Calculated properties

formula & space group & case & theory & polarization-dependent reflectance difference (633 nm) [points] & a* − b* \\
\hline
orthorhombic Cs6CdC48 & Cmmm & wavelength: 633, thickness: 10 & DFT-PBEsol & 64 & 39 \\